Task: estimate the r2SCAN+rVV10 result for the band of the bend of CH bonded to two C and Ru (mixed with the C-C stretch of CH bonded to two C and Ru; skeletal bend at CH bonded to two C and Ru; the highest in wavenumber of 6 such; 2 modes per cell) at the reacting site after the step Si-H* + RuCp2 → Si-Ru(C5H5)* + CpH on Si(100)-(2×1), with one H on each dimer atom (1.2 nm² cell) (remark: the product may have lower forms).
Answer: band composition (share of the assigned motion) 47 %

Task: estimate the r2SCAN+rVV10 result for the band of the rock of CH3 bonded to N (mixed with the antisymmetric N-C stretch of CH3 bonded to N; the 4th highest in wavenumber of 6 such; one mode per cell) at the reacting site after the step O-H* + SiMe2(NMe2)2 → O-SiMe(NMe2)2* + CH4 on amorphous SiO$_{2}$ surface with 4.1 OH groups per nm² (1.5 nm² per periodic cell) (remark: one small patch, and a learned potential made the glass; the product may have lower forms).
Answer: band composition (share of the assigned motion) 64 %

Task: estimate the r2SCAN+rVV10 result for the band of the antisymmetric Mo-F stretch of F bonded to Mo (4 modes per cell) at the reacting site before the step O-MoF5* + H2O → O-MoF4(OH)* + HF (earlier: MoF6 binds at O-H and loses F as HF) on hydroxylated α-Al2O3(0001), with 15.3 bridging OH per nm² (1.4 nm² cell) (remark: less sure, as it couples to atoms that were held).
Answer: band composition (share of the assigned motion) 69 %

Task: estimate the r2SCAN+rVV10 result for the band of the wag of NH2 bonded to two Si (one mode per cell) at the reacting site before the step N-MoF5* + N2H4 → N-MoF4(NHNH2)* + HF (earlier: MoF6 binds at N-H and loses F as HF; one surface proton had also moved) on β-Si$_{3}$N$_{4}$(0001) with 6.0 NH$_{2}$/nm² and 6.0 NH/nm² (1.5 nm² per periodic cell).
Answer: band composition (share of the assigned motion) 79 %

Q: What does r2SCAN+rVV10 give for the band of the rock of CH3 bonded to N (mixed with the skeletal bend at N bonded to two C and two Ru; Hf-N stretch of N bonded to two C and Hf; the 4th highest in wavenumber of 4 such; 2 modes per cell) at the reacting site after the step Hf(NMe2)4 → Hf(NMe2)3* + NMe2* on bare Ru(0001) (1.0 nm² cell) (remark: the product may have lower forms)?
A: The band composition (share of the assigned motion) is 29 %.

Task: estimate the r2SCAN+rVV10 result for the band of the Hf-Cl stretch of Cl bonded to Hf (one mode per cell) at the reacting site after the step (O)2HfCl2* + H2O → (O)2HfCl(OH)* + HCl (earlier: HfCl4 binds at O-H and loses Cl as HCl, then the grafted group loses Cl as HCl to another O-H) on hydroxylated monoclinic HfO2(-111), with 2.3 terminal OH and 2.3 bridging OH per nm² (1.3 nm² cell) (remark: the product may have lower forms; less sure, as it couples to atoms that were held).
Answer: band composition (share of the assigned motion) 68 %

Task: estimate the r2SCAN+rVV10 result for the band of the bend of NH bonded to C and two Cu (mixed with the skeletal bend at CH bonded to two C; skeletal bend at C bonded to two C and N; the 4th highest in wavenumber of 4 such; one mode per cell) at the reacting site after the step aniline → NHPh* + H* (aniline dissociates at a bond to H) on adsorbate-free Cu(111) (0.9 nm² per periodic cell) (remark: the product may have lower forms).
Answer: band composition (share of the assigned motion) 27 %

Task: estimate the r2SCAN+rVV10 result for the band of the torsion of CH3 bonded to N (4 modes per cell) at the reacting site after the step Ge-H* + Hf(NEtMe)4 → Ge-Hf(NEtMe)3* + HNEtMe on H-terminated Ge(100)-(2×1) (one H per dimer atom) (1.3 nm² per periodic cell) (remark: the product may have lower forms).
Answer: band composition (share of the assigned motion) 63 %